First-principles data

With GGA-PBE, we obtain for Ca3CO (Pm-3m) a mean atomic volume of 18.6 Å³ per atom.